DFT results

At the r²SCAN level, ScZrCo (Cm) shows a mean Bader basin volume (Sc) of 13.1 Å³, a mean Bader basin volume (Zr) of 19.7 Å³ and a mean Bader basin volume (Co) of 24.7 Å³.
According to r²SCAN+rVV10, KPbHgCl₅ (C2/c, No. 15) has a band centre from the valence band top (filled shells, Hg 5d) of -5.76 eV, an electrons per atom (filled shells, Cl 3p) of 5.6 and a band centre from the valence band top (filled shells, Cl 3p) of -1.90 eV.
According to r²SCAN shifted to the HSE06 gap, K4Np3MoO12 (Im-3m) has a refractive index at long wavelengths of 2.25, an electronic permittivity of 5.05, a refractive index at 589 nm of 2.47, an onset of direct absorption at 1 per μm of 2.44 eV, a calculated onset above band gap of 0.08 eV and an onset of direct absorption at 10 per μm of 2.61 eV.
According to r²SCAN+rVV10, Ra₂NpS₄ (Pbam, No. 55) has an effective density of valence states at 300 K of 3.2e+20 per cm³, a distance to the next valence band of its spin of 0.00 eV and a distance to the valence top of the other spin of 0.78 eV.